Computed values

crystal & space group & case & functional & remark & result \\
\hline
Pb3S2Br2 & - & (001) film, about 8 Å thick (on the ordered crystal's own axes), with I for the outermost Br & HSE06 hybrid DFT & - & computed band gap 2.34 eV \\
trigonal Pd-Au-In-Sn compound PdAu$_{3}$In$_{3}$Sn$_{3}$ & No. 156 & neutral indium vacancy (next to 1 Au, 3 Pd and 6 Sn), 30 atoms per supercell & GGA-PBEsol & doubtful & density of states within about 0.4 eV of the Fermi level 0.381 states/eV per atom \\
Pt16BiSb & C2/m & - & HSE06 hybrid DFT & - & energy of formation -0.12 eV/atom \\
Ti3InN & R-3m & - & GGA-PBEsol & - & lattice constant a 5.887 Å; lattice constant c 7.141 Å \\
6H-BaFeO3 & P63/mmc & Cd substituting for Fe (site 2 of 2), 1 in 6 & GGA-PBEsol & - & density of states within about 0.4 eV of the Fermi level 0.290 states/eV per atom; spin polarisation near the Fermi level -46.66 %; net spin moment of the cell 16.09 μB; largest spin moment on one atom 3.412 μB \\
SrPtCuAs2 & P4/nmm & (100) surface, 8.7 Å film & HSE06 hybrid DFT & - & work function 4.00 eV \\
YbCuPbSe3 & Cmcm & neutral Pb-on-Yb antisite, 36-atom cell & r2SCAN meta-GGA & - & density of states within about 0.4 eV of the Fermi level 1.737 states/eV per atom \\
rhombohedral titanium tantalum carbide Ti$_{5}$Ta$_{3}$C$_{4}$ & No. 160 & scandium atom occupying a titanium lattice site (site 1 of 3), sublattice concentration 1/20 & r2SCAN meta-GGA & - & density of states within about 0.4 eV of the Fermi level 0.578 states/eV per atom \\